Simulation summary

amorphous In–Sb mixed oxide, In:Sb = 5:1 in at.% / TASK (remark: a learned potential made the glass; not checked against measurements) / mean electron effective mass 0.249 m_e